DFT results

[Pb(C₂HO₄)(H₂O)₂]⁺(aq) (distorted seesaw, singlet, ligand bound by 2 carboxyl O, protonated at carboxyl O; ligand, in any protonation state: oxalate) was studied in ωB97M-V/SMD//B3LYP-D4 with no outer waters, where its IAO-derived charge on the lead atom equals 1.43 e, its IAO charge on the oxalate ligand equals -0.70 e, its average H2O ligand charge (IAO) equals 0.14 e and its charge of the most positive hydrogen atom in the intrinsic atomic orbital basis equals 0.439 e.